First-principles data

Formula; Symmetry; System; Method; Remark; Transition level (+3/+1) above Ev [eV]; Transition level (+3/+1) below Ec [eV]
Nb3AgO8; Ibam, #72; Ag_i; r2SCAN with HSE06 band edges; further charges may be stable; 0.23; 2.80